We ran r²SCAN+D3(BJ) on monoclinic HfZr2TiTe8 (space group P2/m, No. 10) and found that its heat of formation is -0.98 eV per atom.